Calculated properties

α-quartz SiO2(0001), geminal silanol coverage 9.7 nm⁻², after Cl replacement of 9.7 nm⁻² OH, removal of one surface atom as SiCl4(g), periodic surface cell, 1.44 nm² in area by r2SCAN+rVV10 (remark: not checked against measurements; a rebuilt layer, which a real surface needn't reach; an upper bound) → E_rem, lowest value among the sites found, any ligands sourced from the surface 1.39 eV
ordered GeSe0.75S0.25 in P-1, no. 2, tellurium on the selenium site (Te_Se), ordered alloy, site 2i, nearest neighbors Ge ×3, mean distance 2.56 Å, μ set to pure-element values by r2SCAN+rVV10 with HSE06 band edges (remark: not checked against measurements) → E_form (EF at midgap) 0.56 eV, favoured charge state with the Fermi energy at the middle of the band gap 0.00 e